Computed values

C19H14N2O4 (P-1, No. 2) by r2SCAN+rVV10 => CBM effective mass 2.20 m₀
BaAl2P2 (P2_1/m, No. 11) by r²SCAN => avg. Bader vol. (Ba) 27.2 Å³, avg. Bader vol. (Al) 11.1 Å³, avg. Bader vol. (P) 34.7 Å³
Y6N3SeS2 (C2/m, No. 12) by r²SCAN => shear modulus G 81.3 GPa, Young's modulus (Y) 200 GPa, Poisson's ratio ν 0.23, density ρ 5.49 g/cm3, hydrostatic bulk modulus 122 GPa, universal elastic anisotropy index 0.24
Au2Zn2Sn (P4/mbm, No. 127) by r²SCAN => calculated band gap 0.00 eV
TiMnIrSi (F-43m, No. 216) by r²SCAN => number of 3p electrons per silicon atom in filled states 3.0, mean energy of the filled silicon 3p states measured from the valence band edge -4.95 eV
C10H14MnO9 (P-1, No. 2) by r2SCAN+rVV10 => CBM effective mass 7.60 m₀
AgOF2 (C2, No. 5) by r2SCAN+rVV10 => C44 21.2 GPa, C55 2.7 GPa, C66 7.9 GPa, C15 0.6 GPa, C25 0.0 GPa, C35 -5.0 GPa
Ti2NbMn3 (P4/mmm, No. 123) by r²SCAN => bulk modulus 134 GPa
Y3NiGa10 (Pmmm, No. 47) by r²SCAN => CIE L* 80, redness (a*) 0.00, CIELAB yellow-blue coordinate b* 2, chroma in the CIE L*a*b* colour space 2
Ca4Ru (Ibam) by r2SCAN+rVV10 => σ_abs/V for a small spherical nanoparticle in water at λ = 400–700 nm 40 μm²/μm³, σ_abs/V for a small spherical nanoparticle in water at λ = 700–1350 nm 9.4 μm²/μm³
C33H33Fe3MoO3P3 (R3, No. 146) by r2SCAN+rVV10 => atomic volume 9.8 A^3/atom
La2YMgTe5 (Cmc2_1, No. 36) by r2SCAN+rVV10 => number of 5p electrons per tellurium atom in filled states 4.7, mean energy of the filled tellurium 5p states measured from the Fermi level -3.90 eV
Hf3NiSi3 (C2/m) by r²SCAN => resistivity–mean free path product along the worst axis 28.2 ×10⁻¹⁶ Ω m²
Cs2CeO3 (Cmc2_1, No. 36) by r²SCAN => bulk modulus 37 GPa
YMn2GeN (Cmcm, No. 63) by r²SCAN => plasma frequency ωp 2.24 eV, RMS Fermi velocity 2.60 ×10⁵ m/s, figure of merit ρ0λ 28.7 ×10⁻¹⁶ Ω m², minimum plasma frequency 0.54 eV, largest intraband plasma frequency 2.77 eV, product of resistivity and electron mean free path along the most favourable axis 18.1 ×10⁻¹⁶ Ω m²
VRh6Ga (P4/mmm, No. 123) by r²SCAN => E_form -0.39 eV atom⁻¹
RbCl3 (Pnma, No. 62) by r2SCAN+rVV10 => conduction-band effective mass along a 8.4 m₀, electron mass parallel to the c-axis 12 m₀, electron effective mass me* along the b direction 38 m₀
Sc3Ir2Cu (P4/mmm) by r²SCAN => atomic volume 16.7 A^3/atom
LaNiGa2 (Cmmm, No. 65) by r²SCAN => number of 5d electrons per lanthanum atom in filled states 2.1, mean energy of the filled lanthanum 5d states measured from the Fermi level -2.21 eV, number of 4f electrons per lanthanum atom in filled states 0.2, mean energy of the filled lanthanum 4f states measured from the Fermi level -1.43 eV, number of 3d electrons per nickel atom in filled states 8.8, mean energy of the filled nickel 3d states measured from the Fermi level -1.92 eV
Ba2SnSe3F2 (Pnma, No. 62) by HSE => calculated minimum vertical gap between the valence and conduction bands 2.78 eV, calculated fundamental gap including spin–orbit effects 2.63 eV, calculated SOC-corrected minimum direct gap 2.63 eV; vs measured: Ba2SnSe3F2 (orthorhombic): band gap = 2.49 eV
NaCu2ZrCl8 (P-1, No. 2) by HSE => magnitude of the largest Cu magnetic moment within atomic spheres 0.36 μB
manganese(II) pyrophosphate (P2_1/c, No. 14) by r2SCAN+U => bulk modulus 116 GPa
MnFeCoGa (Pmmm) by r²SCAN => hyperbolic bandwidth 0.00 eV, mean imaginary dielectric constant ε₂ due to interband transitions at wavelengths of 800 to 2500 nm 43
La5AgTe8 (I-4, No. 82) by r2SCAN+rVV10 => hole effective mass mh* in the (001) plane 0.94 m₀, hole effective mass along [001] 4.3 m₀